Computed values

silicon (100)-(2×1) surface in which every dimer carries one OH group and one hydrogen atom (OH always on the same side of the row), HfCl4 adsorbed on a full inhibitor layer of (dimethylamino)trimethylsilane (bound by SiMe3(NMe2) + H* → SiC3H9* + C2H7N; 3.4 per nm²), 1.18 nm² surface unit cell
functional: r2SCAN+rVV10
shortest Hf–C distance between the molecule and an inhibitor (Hf in the molecule, C in the inhibitor): 3.86 angstrom
z-position of the precursor Hf relative to the top heavy atom of the undisturbed layer: 3.1 angstrom